DFT results

MgPtTiO4 (#74) / DFT (PBEsol) / formation energy: -2.04 eV per atom
TbFe4Al8 (#139) / DFT (PBE) / formation energy: -0.43 eV per atom